Sc4GeTe3(100) surface (I4/mmm, #139), top layer Sc4GeTe3, then Sc4GeTe3 by r2SCAN -> work function 3.40 eV